Simulation summary

* Ru₇B₃ (P6₃mc, hexagonal), interstitial phosphorus atom: LDA E_bind (single P interstitial) -1.47 eV, ΔV on adding one P atom 14.0 Å³, M_tot(host cell + one P atom) − M_tot(host cell) 0.00 μ_B
* Mn2FeGe3 (Cmmm), interstitial P: r²SCAN (remark: with one Ge atom pushed out of its site, with the framework broken) E_bind (single P interstitial) -0.74 eV
* Hf₃Zr₆O (Cmc2₁, orthorhombic), interstitial phosphorus atom: r²SCAN E_bind (single P interstitial) 1.94 eV, ΔV on adding one P atom 19.7 Å³, M_tot(host cell + one P atom) − M_tot(host cell) 0.00 μ_B
* Pd₂Pt₈Zn (C2/m, monoclinic), interstitial phosphorus atom: r²SCAN E_bind (single P interstitial) 0.09 eV, ΔV on adding one P atom 18.6 Å³, M_tot(host cell + one P atom) − M_tot(host cell) 0.00 μ_B
* Ca₂Ga₃ (Fdd2, orthorhombic), interstitial phosphorus atom: r²SCAN (remark: sensitive to the k-mesh, with the framework broken) E_bind (single P interstitial) 0.24 eV
* CoCN2 (P63/mmc), interstitial P: r²SCAN E_bind (single P interstitial) -3.85 eV, ΔV on adding one P atom 21.3 Å³, M_tot(host cell + one P atom) − M_tot(host cell) 1 μ_B
* PrMg₅ (P6/mmm, hexagonal), interstitial phosphorus atom: r²SCAN (remark: 4f moments left out) E_bind (single P interstitial) 1.67 eV, ΔV on adding one P atom 13.7 Å³, M_tot(host cell + one P atom) − M_tot(host cell) 0.00 μ_B
* Hg₃CdTe₄ (P4̄3m, cubic), interstitial phosphorus atom: r²SCAN+rVV10 (remark: with the framework broken) E_bind (single P interstitial) -2.22 eV